{"compound": "CdPbSSe", "space_group": "R3m, No. 160", "system": "(11-20) surface plane, film 6.1 angstroms in thickness", "method": "vdW-DF-cx", "IP [eV]": 5.12}
{"compound": "HfZrO4", "space_group": "I41/a", "system": "(110) surface, 5.4 Å film", "method": "PBE0@PBE", "IP [eV]": 6.82}